DFT results

* Ta2VSn (space group Ama2): r2SCAN ΔH$_{f}$ -0.1 eV/atom
* Hf4RhIr3 (space group I4/mmm): r2SCAN abs. cross section per particle volume (small sphere in water, 400–700 nm) 19 μm²/μm³, abs. cross section per particle volume (small sphere in water, 700–1350 nm) 6.0 μm²/μm³
* orthorhombic Nb$_{12}$In$_{3}$Sb (space group Pmmm): r2SCAN ΔH$_{f}$ -0.1 eV/atom
* monoclinic C$_{5}$H$_{5}$BO$_{4}$ (space group P2$_{1}$/c): r2SCAN+rVV10 number of 2p electrons per oxygen atom in filled states 4.6, DOS-weighted average of E − E$_{VBM}$ over occupied O 2p states -4.73 eV
* orthorhombic CuAu$_{5}$Zn$_{6}$ (space group Immm): r2SCAN free-carrier plasma energy without interband screening 8.40 eV, minimum unscreened ħω_p over polarizations 8.17 eV, lowest plasmon energy ħω_pl 11.70 eV, −ε$_{1}$/ε$_{2}$ at 633 nm 1.2, solar absorptance of an opaque sample 19 %, visible light transmission (VLT) through a 10 nm film 31 %
* orthorhombic MgHf$_{6}$Rh$_{5}$ (space group Immm): r2SCAN energy width ΔE of the hyperbolic window 0.00 eV, mean imaginary dielectric constant ε₂ due to interband transitions at wavelengths of 800 to 2500 nm 50
* tetragonal CuAgAu$_{2}$ (space group P4/mmm): r2SCAN free-carrier plasma energy without interband screening 8.02 eV, minimum unscreened ħω_p over polarizations 7.93 eV, −ε$_{1}$/ε$_{2}$ at 633 nm 2.5, solar absorptance of an opaque sample 20 %, visible light transmission (VLT) through a 10 nm film 52 %, energy width ΔE of the hyperbolic window 0.00 eV
* ScHfIrZn (space group F-43m), 193Ir Mössbauer spectrum: r2SCAN iridium isomer shift referenced to metallic iridium 1.78 mm/s, quadrupole splitting ΔE$_{Q}$ of Ir 0.00 mm/s
* tetragonal HfZr$_{2}$P$_{2}$ (space group P4/mbm): r2SCAN shortest Zr–P bond length 2.67 Å, shortest Hf–P bond length 2.69 Å
* CoSc2TiO6 (space group R3): r2SCAN+U valence-band separation E$_{v1}$ − E$_{v2}$ within the VBM spin channel 0.00 eV
* Sr2Ag2Zn15 (space group R-3m): r2SCAN closest Zn–Zn contact distance 2.59 Å, shortest Ag–Zn bond length 2.77 Å, shortest Sr–Ag bond length 3.12 Å
* monoclinic Hf$_{4}$Pd$_{2}$In$_{5}$ (space group P2/m): r2SCAN ΔH$_{f}$ -0.4 eV/atom
* monoclinic Ca$_{3}$Ge$_{3}$Si (space group C2/m): r2SCAN mean net atomic charge of Ca from Bader analysis 1.34 e, mean net atomic charge of Ge from Bader analysis -1.15 e, mean net atomic charge of Si from Bader analysis -0.56 e
* La12Ni6Ga (space group Im-3): r2SCAN D(E$_{F}$) 0.96 per eV per atom
* tetragonal Ca$_{3}$Mg$_{2}$Zn (space group P4/mmm): r2SCAN R(450 nm) 59 %, R(550 nm) 61 %, R(633 nm) 61 %, R(650 nm) 62 %
* orthorhombic BaPd$_{3}$F$_{9}$ (space group C222$_{1}$): r2SCAN magnetic moment per atom 0.0 μB/atom